DFT results

At the PBE level, KLiS in P-6m2 shows a computed Eg of 2.50 eV.
At the r2SCAN+U level, Na4Mn2(P2O7)F6 in P2/c shows a computed Eg of 1.67 eV.
At the rev-vdW-DF2 level, Ge3TeCl4 in C2 shows a computed Eg of 1.43 eV.
At the r2SCAN level, manganese zinc arsenide (Mn2ZnAs4) in Fd-3m shows a computed Eg of 0.00 eV.
According to r2SCAN, (H3O)Cs2(HSO4)(SO4)·H2O in P1 has a computed Eg of 5.65 eV.
At the HSE06 level, K2PtSe2 in Immm shows a computed Eg of 2.00 eV.
According to r2SCAN, lanthanum copper fluoride (LaCuF6) in R-3m has a computed Eg of 2.18 eV.
At the DD-r2SCANH with spin-orbit coupling level, mercury tin selenide (Hg2SnSe4) in I-4 shows a computed Eg of 0.96 eV.
At the PBE level, holmium tetraboride in P4/mbm (remark: 4f levels left out) shows a computed Eg of 0.00 eV.
According to evGW0, barium strontium oxide (BaSrO2) in P6_3/mmc has a computed Eg of 5.04 eV.
According to HSE06, AlOBr in Pmmn has a computed Eg of 5.51 eV.
At the PBE level, lanthanum sulfide bromide in P2_1/c shows a computed Eg of 2.69 eV.
At the PBE level, copper thiochromite in Pnnm shows a computed Eg of 0.00 eV. Experiment gives CuCr2S4 (spinel, Fd-3m) a band gap of 0 eV (metallic, no gap).
At the HSE06 level, Li3Y2AsP2 in R3m shows a computed Eg of 0.20 eV.
At the r2SCAN level, cesium chromium tin oxide (Cs2Cr3SnO12) in R32 shows a computed Eg of 2.92 eV.
According to HSE06, strontium tungsten nitride (SrWN3) in P1 has a computed Eg of 1.99 eV.